Simulation summary

DFT-r2SCAN predicts that NbCoAl5 (No. 123) has a Co quadrupolar coupling constant C_Q (absolute value) of 30.3 MHz and a highest nuclear quadrupole resonance frequency of cobalt of 6.50 MHz.